Simulation summary

Formula, Method, Remark, Band offset VBM(film) − VBM(substrate) [eV], Band offset CBM(film) − CBM(substrate) [eV]
"SrBi2Ta2O9(110) grown on VFeSb(110), fit 2", r²SCAN+rVV10 with HSE06 band edges, -, -2.93, -0.642
InGa3N4(010) [wurtzite (11-20)] grown on CdP2(100), r²SCAN+rVV10 with HSE06 band edges, -, -0.587, -0.517
Pm-3m K3OI(100) on Fm-3m LiCl(100), r²SCAN+rVV10 with HSE06 band edges, -, 1.83, -3.71
BaHI(001) grown on Si(111), r²SCAN+rVV10 with HSE06 band edges, -, -1.53, 0.850
BAs(110) grown on LaScO3(001), r²SCAN+rVV10 with HSE06 band edges, -, 3.86, -0.224
TiS3(10-1) grown on hexagonal MoTe2(0001), r²SCAN+rVV10 with HSE06 band edges, -, -0.394, -0.516
TlCl(100) grown on CsCl(110), r²SCAN+rVV10 with HSE06 band edges, -, 1.74, -2.59
Cu2CdSiTe4(103) grown on WS2(0001), r²SCAN+rVV10 with HSE06 band edges, -, 0.666, 0.302
CuBSe2(101) grown on Ba3V2O8(01-12), r²SCAN+rVV10 with HSE06 band edges, -, 3.02, 0.0258
"P-3m1 ZrS2(0001) on P63/mmc MoTe2(0001), fit 2", r²SCAN+rVV10 with HSE06 band edges, -, -0.753, -0.291
BeTe(110) grown on tetragonal PbTiO3(100), r²SCAN+rVV10 with HSE06 band edges, -, 1.41, 0.936
AlP(110) grown on NdScO3(100), r²SCAN+rVV10 with HSE06 band edges, 4f levels left out, 2.29, -1.57
"SrIn2P2(0001) grown on BaSnO3(100), fit 2", r²SCAN+rVV10 with HSE06 band edges, -, 2.75, 1.17
P42/mnm Bi2MgO6(110) on Amm2 BaTiO3(010), r²SCAN+rVV10 with HSE06 band edges, -, -0.335, -2.78
Fm-3m Rb2O(110) on Fd-3m Si(110), r²SCAN+rVV10 with HSE06 band edges, -, -0.164, 1.47
GeAsSe(001) grown on Bi12GeO20(100), r²SCAN+rVV10 with HSE06 band edges, -, 0.394, -0.699